Compound, Functional, Remark, Shortest interatomic distance to Ru at the top of the lowest hopping barrier [Å], "Adatom z coordinate at the saddle point of the easiest hop, with the clean surface's topmost atom at z = 0 [Å]", net Bader charge at the saddle point of the lowest-energy hopping path [e], "Adatom local spin magnetic moment, magnitude, by Hirshfeld analysis at the saddle of the minimum-barrier hop [μ_B]"
single molybdenum adatom on Ru(0001) whose surface layer is a quarter Si, DFT (PBEsol), the added element's arrangement is assumed, 2.25, 1.66, 0.46, 0.00